Computed values

Q: What does rev-vdW-DF2 give for EtOH adsorbed on Ru(0001), with a quarter layer of O in hcp hollows (2×2) (coverage 0.99 per nm², intact)?
A: The min. d(O–Ru), adsorbate O to surface Ru is 2.22 Å.